Computed values

- In3 Sc10 Te3 (P-62m), Sn(In), 1 out of 6: HSE12s density of states within about 0.4 eV of the Fermi level 0.629 states/eV per atom
- SnGe4C (I-4m2), As substituting for Ge (next to 2 Ge and 2 Sn), 1 in 20: DFT-PBEsol density of states within about 0.4 eV of the Fermi level 0.226 states/eV per atom
- Al1 Mn1 (Pm-3m), Co(Mn), 1 out of 16: HSE12s density of states within about 0.4 eV of the Fermi level 0.306 states/eV per atom, spin polarisation near the Fermi level -31.67 %, net spin moment of the cell 58.87 μB, largest spin moment on one atom 4.226 μB
- Ag1 Sc1 Y2 (P4/mmm), Cd(Sc), 1 out of 8: DFT-HSE06 density of states within about 0.4 eV of the Fermi level 0.996 states/eV per atom
- Au1 Pt5 (P4/mmm): DFT (LDA) density of states within about 0.4 eV of the Fermi level 1.363 states/eV per atom
- Ni2AuSe3 (P-3m1): HISS density of states within about 0.4 eV of the Fermi level 0.138 states/eV per atom
- Pt8 Ru1 (I4/mmm): DFT-PBEsol density of states within about 0.4 eV of the Fermi level 1.512 states/eV per atom
- RhPt4Cu7 (P-3m1), Ag substituting for Pt (site 1 of 2), 25% Ag: rSCAN density of states within about 0.4 eV of the Fermi level 0.480 states/eV per atom
- MnFeGe (Pnma), Si substituting for Ge, 25% Si: DFT-HSE06 density of states within about 0.4 eV of the Fermi level 0.270 states/eV per atom, spin polarisation near the Fermi level -3.51 %, net spin moment of the cell 22.17 μB, largest spin moment on one atom 3.597 μB
- Ti4Zn2Al3Ga3 (Cm): HSE12s density of states within about 0.4 eV of the Fermi level 0.318 states/eV per atom, energy of mixing from Ti2ZnAl3 and Ti2ZnGa3 in the Cmmm structure -6.432 meV/atom
- Ca1 Mg4 Rh1 (Pmma), neutral Ca(Rh), cell size N_atoms = 48: DFT-r2SCAN density of states within about 0.4 eV of the Fermi level 0.525 states/eV per atom
- Al1 Cu2 Ni1 (I4/mmm): OFR2 density of states within about 0.4 eV of the Fermi level 0.439 states/eV per atom